crystal  symmetry  system  method  remark  Fermi contact hyperfine constant of ⁷⁵As [MHz]  b(⁷⁵As) (anisotropic hf term, A∥ = a + 2b) [MHz]
zinc-blende GaAs  F-43m  Ta on Ga's site, charge 0, spin 1, about Td symmetry, nucleus: As with 3 Ga at 2.46 Å and 1 Ta at 2.52 Å, 2.52 Å from the atom with the most spin, mean of 4 alike  r²SCAN on HSE06 geometries  the isotropic part lacks core polarization; in a test radical the isotropic part was over 25% off the all-electron value  -36.4  -2.41